DFT results

crystal, space group, system, method, remark, result
BaAg2GaGe, No. 129, "(100)-oriented surface, thickness t = 9.1 Å", hybrid DFT (HSE06), -, workfunction 3.53 eV
Sc2Cu3Ga, No. 166, "point defect Al_Ga, 1-in-4 replacement", DFT (PBEsol), -, ΔE_sub 0.05 eV
LaYAgAl, No. 216, "neutral point defect Ag_Al, 32-site supercell", DFT (PBEsol), -, density of states N(E) averaged over approximately EF ± 0.4 eV 0.945 states/eV per atom
La3Mo2WN6, No. 12, -, DFT (PBEsol), doubtful: it relaxed to a cell whose proportions differ from the given one's by over 8%, longitudinal sound velocity vl (polycrystalline) 6.476 km/s; transverse wave speed cT in a polycrystalline solid 3.785 km/s; Debye temperature (elastic) 518.7 K